Calculated properties

[hybrid DFT (HSE06)] monoclinic HfO2 (P21/c), Lu on Hf's site next to Ta on Hf's site, charge -1, spin 1/2, about C1 symmetry, nucleus: O with 1 Hf at 2.00 Å, 1 Ta at 2.02 Å and 1 Lu at 2.25 Å, 2.02 Å from the atom with the most spin: spin-up minus spin-down p occupation in the atom's PAW sphere = 0.004 electrons